Formula  Symmetry  Functional  Remark  Result
Zn$_{2}$CdBeSe$_{4}$  R3m  SevenNet-0 (machine-learned potential)  -  shear modulus (Hill average) 20.16 GPa; Young's modulus (Hill average) 54.24 GPa; elastic constant C11 85.76 GPa; elastic constant C12 43.70 GPa; elastic constant C13 39.76 GPa; elastic constant C33 110.5 GPa
CuZnAu$_{4}$Cd$_{2}$Ba$_{2}$  C222  HISS  -  computed band gap 0.00 eV
Au$_{6}$TeSe$_{6}$  R$\bar{3}$m  SevenNet-l3i5 (machine-learned potential)  without LO-TO splitting  highest zone-center phonon 195 cm-1
AlTi$_{3}$Co$_{4}$  Im$\bar{3}$m  r2SCAN+rVV10  -  density of states within about 0.2 eV of the Fermi level 0.452 states/eV per atom; spin polarisation near the Fermi level 82.21 %; largest spin moment on one atom 1.163 μB
AlGaB$_{2}$P$_{4}$  Amm2  DFT (LDA)  -  hole mass (harmonic mean over directions) 0.271 m_e; shear modulus (Hill average) 80.05 GPa; Young's modulus (Hill average) 197.1 GPa; Poisson's ratio (Hill average) 0.231; Vickers hardness (empirical estimate) 12.09 GPa
FeMnHfP$_{2}$  F222  DFT (r2SCAN)  -  lattice constant a 5.335 Å; lattice constant b 5.339 Å; lattice constant c 8.899 Å; density 9.205 g/cm³; mean distance to the nearest neighbour 2.320 Å; mean distance from Hf to its 16 nearest neighbours 2.910 Å
Ga$_{2}$CdO$_{4}$  P$\bar{4}$2m  SevenNet-l3i5 (machine-learned potential)  without LO-TO splitting  highest zone-center phonon 640 cm-1
Ca2HfZrGe2O10  P-1  hybrid DFT (HSE06)  -  formation energy -2.86 eV/atom
SnZrNbSe$_{6}$  R3  r2SCAN+rVV10  -  formation energy -0.93 eV/atom
Zn$_{4}$AuPtLa$_{2}$  Amm2  SevenNet-l3i5 (machine-learned potential)  -  volume 20.5 Å³/atom
SnCdSiO$_{5}$  C2/c  DFT (r2SCAN)  -  computed smallest direct gap 3.148 eV
AgNO$_{3}$  R$\bar{3}$c  MACE-MPA-0 (machine-learned potential)  -  energy relative to the R3c structure 0.000 meV/atom